First-principles data

triclinic HfCaSiGeO₇ (P1, triclinic) by HSE06+BSE → Eb (lowest direct exciton) 0.687 eV, energy of the first bright exciton 5.755 eV, refractive index n at 589 nm with electron-hole interaction 1.860
WTaMoCo5 (Cm) by PET-OMat-S (machine-learned potential) → arithmetic mean of the Voigt and Reuss shear moduli 85.18 GPa, E_Hill 228.4 GPa, polycrystalline Poisson's ratio ν (Hill average) 0.341, polycrystalline longitudinal sound velocity 5.323 km s⁻¹, transverse acoustic velocity vT in polycrystalline form 2.615 km s⁻¹, θD from the mean sound velocity 375.8 K
Bi2O3 (P31c) by DSH → theoretical energy band gap 2.72 eV; vs experiment: Bi2O3 (α, monoclinic, P21/c): band gap = 2.85 eV
orthorhombic Pb₂GeHgTe₄ (Cmmm, orthorhombic) by DFT (PBEsol) → DOS near EF (about ±0.2 eV) 0.346 states/eV per atom
Li2CrBr5 (Cm) by DFT (PBEsol) → net spin moment 0.00 Bohr magnetons per atom
orthorhombic Pt₅Co₂Fe (Amm2, orthorhombic) by DFT (PBEsol) → DOS near EF (about ±0.4 eV) 1.083 states/eV per atom, spin polarisation of the electronic states near the Fermi level -42.90 %, highest spin moment of any atom 3.090 μB, total energy with respect to the Cmmm-ordered phase -12.89 meV/atom
Co2AuSn (P4/mmm), -2% biaxial strain in the (100) plane by DFT (PBEsol) → atomic volume 13.7 Å³ per atom
monoclinic Sn₂ZrS₄Se₂ (Cm, monoclinic), uniaxial strain ε = +0.8% along [010] by CAM-B3LYP → theoretical energy band gap 3.87 eV
BaHSeBr (P63mc) by DFT (PBEsol) → heat of formation -1.36 eV per atom
Ti2FeIr2CuGa2 (I222) by PET-OMat-S (machine-learned potential) → arithmetic mean of the Voigt and Reuss shear moduli 61.75 GPa, E_Hill 166.6 GPa, highest zone-center phonon frequency of the computed cell 309.7 cm^-1, relative energy vs. the P-4m2 ordering with 100% heteroatomic pairs 6.188 meV/atom, polycrystalline Poisson's ratio ν (Hill average) 0.349, polycrystalline longitudinal sound velocity 4.915 km s⁻¹
TiSeS (P-4m2) by r2SCAN+D3(BJ) → arithmetic mean of the Voigt and Reuss shear moduli 12.04 GPa, E_Hill 30.90 GPa, C11 66.20 GPa, C12 9.00 GPa, C13 12.50 GPa
Cd2SSe (P3m1), +3.38% shear strain between [11-20] and [1-100] by DFT (PBEsol) → theoretical energy band gap 0.55 eV
monoclinic PbIn₄Ge₃Te₄ (Pm, monoclinic), ε_biax = +2.25% in the (001) plane by r2SCAN+rVV10 → theoretical energy band gap 0.00 eV
triclinic C₁₂H₁₀Cl₂HgN₂O₄ (P-1, triclinic), at 2 gigapascals by r2SCAN+D3(BJ)-ATM → theoretical energy band gap 2.23 eV
InGaPAs (Cm) by PET-OMat-S (machine-learned potential) → heat of formation -0.27 eV per atom
rhombohedral C₄Cl₃CoO₄Ge (R3, rhombohedral), at 0.5 gigapascals by r2SCAN+D3(BJ) → relative change in volume ΔV/V0 -4.356 %
Ca2FeTaO6 (P4/mmm) by HSE06 hybrid DFT → highest spin moment of any atom 4.256 μB
orthorhombic Sc₅Sb₄Te (Immm, orthorhombic) by MACE-MPA-0 (machine-learned potential) (remark: without LO-TO splitting) → highest optical phonon frequency at Γ 205 cm^-1
Mn2FePtNi8 (Cm) by DFT (PBEsol) → heat of formation -0.12 eV per atom
orthorhombic Si₄H₁₁NO₂Te (Pmn2₁, orthorhombic) by PBE0-1/3+SOC → theoretical energy band gap 5.50 eV
hexagonal Na₃Ba₃Sb₂Bi (P-62m, hexagonal), sheared by +3.6% between the [11-20] and [0001] axes by DD-r2SCANH → theoretical lowest direct band-gap energy E_dir 1.494 eV
trigonal Zn₃Cd₃Se₅Te (P3m1, trigonal), ε_biax = +0.8% in the (0001) plane by r2SCAN meta-GGA → electron effective mass m* 0.11 m_0
hexagonal Al₂Sr (P6/mmm, hexagonal), with the lattice vectors of SrGa₂ by DFT (PBEsol) → bulk modulus B0 61 GPa
ScCo2Ga (Cmcm) by DFT (PBEsol) → polycrystalline longitudinal sound velocity 5.532 km s⁻¹, transverse acoustic velocity vT in polycrystalline form 2.848 km s⁻¹, θD from the mean sound velocity 398.9 K